First-principles data

triclinic W3NbTa2C5 (space group P1) by vdW-DF-cx → density of states within about 0.4 eV of the Fermi energy 0.390 states/eV per atom
orthorhombic Ti2SeS (space group Pmm2), +1.2% in-plane biaxial strain, (010)-oriented (hexagonal parent {11-20}) by DFT (LDA) → density of states within about 0.4 eV of the Fermi energy 0.360 states/eV per atom